HSE06 predicts that Ag4Sc (I4/m) has a D(E) averaged from about 0.2 eV below to about 0.2 eV above EF of 0.290 states/eV per atom.
BEEF-vdW gives LuYRu2Si2 (P4mm) a D(E) averaged from about 0.2 eV below to about 0.2 eV above EF of 0.619 states/eV per atom.
HSE06 gives InGaAl2N3As (Pm) a D(E) averaged from about 0.2 eV below to about 0.2 eV above EF of 0.057 states/eV per atom.
HSE06 predicts that antiperovskite Ni3ZnC has a D(E) averaged from about 0.2 eV below to about 0.2 eV above EF of 0.590 states/eV per atom.
PBEsol gives BaIrZn3 (I4mm) a D(E) averaged from about 0.2 eV below to about 0.2 eV above EF of 0.491 states/eV per atom, an arithmetic mean of the Voigt and Reuss shear moduli of 12.27 GPa, a VRH-averaged elastic modulus E of 33.82 GPa, a C11 of 90.48 GPa, a C12 of 5.64 GPa and a C13 of 57.64 GPa.
PBEsol predicts that FePd (I41/amd) (+0.5% biaxial strain in the (001) plane) has a D(E) averaged from about 0.2 eV below to about 0.2 eV above EF of 1.031 states/eV per atom, a Fermi-surface average of vF of 2.858 10⁵ m/s, a spin polarisation of the electronic states near the Fermi level of -72.99 %, a largest single-site spin moment (m_max) of 2.953 μB, a total energy per atom referenced to zero strain of 0.500 meV/atom and an average in-plane stress (tensile positive) of 1.128 GPa. As measured, unstrained FePd (CuAu type, P4/mmm) has an ordered moment of 2.9 μB (for Fe, ordered state).
SG4 predicts that In3BPSb3 (R3m) (on the lattice of In3BAsSb3) has a D(E) averaged from about 0.2 eV below to about 0.2 eV above EF of 0.117 states/eV per atom.
SCAN+rVV10 predicts that Sc4N3 (Pm-3m) has a D(E) averaged from about 0.2 eV below to about 0.2 eV above EF of 0.496 states/eV per atom.
r²SCAN gives V2GaC (P63/mmc) (+3.6% uniaxial strain along [11-20]) a D(E) averaged from about 0.2 eV below to about 0.2 eV above EF of 0.579 states/eV per atom, a total energy per atom referenced to zero strain of 13.23 meV/atom and a σ (uniaxial, tension positive) of 9.864 GPa.
mTASK predicts that orthorhombic PtSi (shear strain of +6.75% between the [010] and [100] directions) has a D(E) averaged from about 0.2 eV below to about 0.2 eV above EF of 0.217 states/eV per atom.
BLYP gives Hf2Nb2CN3 (P4mm) a D(E) averaged from about 0.2 eV below to about 0.2 eV above EF of 0.350 states/eV per atom.
HSE12s predicts that AgNi2Cu3 (P6/mmm) (remark: doubtful: the k-mesh, or the interpolation on it, may be too coarse) has a D(E) averaged from about 0.2 eV below to about 0.2 eV above EF of 0.320 states/eV per atom.